HSE06 (partly with r²SCAN force constants) + T-matrix and Boltzmann transport gives Nb on C's site in 3C-SiC (F-43m) (charge +3, Nb relaxed off the site, like an interstitial beside a vacancy, no free-carrier scattering, 1e20 defects/cm³) (remark: the same calculation in r2SCAN missed its lab check on dopants that give free carriers; the defect's scattering is probably a little low; may not be converged in the phonon mesh) a lattice thermal conductivity at 300 K (with only the defect's force-constant change) of 202 W/(m K).